| crystal | symmetry | method | photon energy at which the direct absorption coefficient reaches 1 μm⁻¹ [eV] | computed absorption onset energy minus bandgap [eV] | photon energy at which the direct absorption coefficient reaches 10 μm⁻¹ [eV] | direct-transition absorption coefficient α(589 nm) [per μm] | ideal solar cell efficiency for a 0.5 μm thick absorber with direct absorption only [%] |
|---|---|---|---|---|---|---|---|
| NaAc(CO<sub>3</sub>)<sub>2</sub> | Pmc2<sub>1</sub> | r2SCAN shifted to the HSE06 gap | 7.41 | 0.70 | 8.18 | 0.00 | 0.0 |